First-principles data

Within r²SCAN, CaMgGe [P4/nmm] (remark: doubtful) is found to have a mh* (harmonic average over directions) of 0.217 mₑ. Within PBEsol, Li2CdSiTe4 [I-42m] (remark: doubtful) is found to have a mh* (harmonic average over directions) of 0.372 mₑ. Ca2SCl2 [P-3m1] was studied in PBEsol+D3 (remark: doubtful), where its mh* (harmonic average over directions) equals 0.896 mₑ. Pb3S2Te [C2/c] was studied in r2SCAN-L (remark: doubtful), where its mh* (harmonic average over directions) equals 0.172 mₑ.